Calculated properties

r2SCAN+rVV10 predicts that Li2BaGeSe3S in Cm has a number of electrons in occupied 5p states per Ba atom of 6.0, an occupied Ba 5p band centre relative to the VBM of -12.14 eV, a number of electrons in occupied 4s states per Ge atom of 1.2, an occupied Ge 4s band centre relative to the VBM of -9.40 eV, a number of electrons in occupied 4p states per Ge atom of 2.2 and a number of electrons in occupied 4p states per Se atom of 4.9.
r2SCAN+rVV10 predicts that C20H14F2O3 in P-1 has a number of electrons in occupied 2p states per F atom of 5.3 and an occupied F 2p band centre relative to the VBM of -5.96 eV.
DFT-r2SCAN predicts that Sr2BiIrO6 in P21/c has a number of electrons in occupied 2p states per O atom of 5.1 and an occupied O 2p band center relative to the Fermi level of -3.69 eV.
DFT-r2SCAN predicts that Ba4HfIr3O12 in R-3m has a number of electrons in occupied 5p states per Ba atom of 5.9, an occupied Ba 5p band center relative to the Fermi level of -12.16 eV, a number of electrons in occupied 5d states per Hf atom of 1.8, an occupied Hf 5d band center relative to the Fermi level of -4.43 eV, a number of electrons in occupied 5d states per Ir atom of 6.7 and an occupied Ir 5d band center relative to the Fermi level of -3.89 eV.
DFT-r2SCAN predicts that La2MgPd5 in I4mm has a number of electrons in occupied 5d states per La atom of 2.1, an occupied La 5d band center relative to the Fermi level of -3.02 eV, a number of electrons in occupied 4f states per La atom of 0.2, an occupied La 4f band center relative to the Fermi level of -2.74 eV, a number of electrons in occupied 4d states per Pd atom of 9.3 and an occupied Pd 4d band center relative to the Fermi level of -3.29 eV.
DFT-r2SCAN gives LaRuIrP2 in I-4m2 a number of electrons in occupied 5d states per La atom of 2.1, an occupied La 5d band center relative to the Fermi level of -3.01 eV, a number of electrons in occupied 4f states per La atom of 0.2, an occupied La 4f band center relative to the Fermi level of -1.81 eV, a number of electrons in occupied 4d states per Ru atom of 7.2 and an occupied Ru 4d band center relative to the Fermi level of -3.22 eV.
DFT-r2SCAN gives TiTa3Mn2 in P4/mmm a number of electrons in occupied 3d states per Ti atom of 2.9, an occupied Ti 3d band center relative to the Fermi level of -1.27 eV, a number of electrons in occupied 5d states per Ta atom of 4.0, an occupied Ta 5d band center relative to the Fermi level of -2.36 eV, a number of electrons in occupied 3d states per Mn atom of 6.0 and an occupied Mn 3d band center relative to the Fermi level of -1.83 eV.
r2SCAN+rVV10 predicts that NiSnBi in R-3m has a number of electrons in occupied 3d states per Ni atom of 8.9, an occupied Ni 3d band center relative to the Fermi level of -2.05 eV, a number of electrons in occupied 5s states per Sn atom of 1.4, an occupied Sn 5s band center relative to the Fermi level of -7.81 eV, a number of electrons in occupied 5p states per Sn atom of 2.7 and an occupied Sn 5p band center relative to the Fermi level of -3.87 eV.